First-principles data

## single iron adatom at an A-type step, with its square microfacet, on Hf(0001)
transition-state theory on r2SCAN+rVV10 with PBEsol's prefactor results
remark: this method missed its lab check on barriers; functionals disagree on its spin; the slab's magnetism may be an artefact; the prefactor is assumed, and may be tenfold off
jump rate per path over the step edge to the lower terrace at 25 °C: 260 s⁻¹
jump rate per path over the step edge to the lower terrace at 100 °C: 33000 s⁻¹
jump rate per path over the step edge to the lower terrace at 250 °C: 8.2e+06 s⁻¹
jump rate per path over the step edge to the lower terrace at 400 °C: 1.8e+08 s⁻¹

## single manganese adatom at an A-type step, with its square microfacet, on Cu(111)
transition-state theory on RPBE with r2SCAN+rVV10's prefactor results
remark: the same calculation in r2SCAN+rVV10 missed its lab check on barriers
jump rate per path over the step edge to the lower terrace at 25 °C: 16000 s⁻¹
jump rate per path over the step edge to the lower terrace at 100 °C: 680000 s⁻¹
jump rate per path over the step edge to the lower terrace at 250 °C: 4.8e+07 s⁻¹
jump rate per path over the step edge to the lower terrace at 400 °C: 5.1e+08 s⁻¹

## single Pt adatom at a densely packed step edge of Ir(100)
transition-state theory on RPBE with r2SCAN+rVV10's prefactor results
remark: the same calculation in r2SCAN+rVV10 missed its lab check on barriers
jump rate per path over the step edge to the lower terrace at 25 °C: 8.9e-06 s⁻¹
jump rate per path over the step edge to the lower terrace at 100 °C: 0.028 s⁻¹
jump rate per path over the step edge to the lower terrace at 250 °C: 270 s⁻¹
jump rate per path over the step edge to the lower terrace at 400 °C: 44000 s⁻¹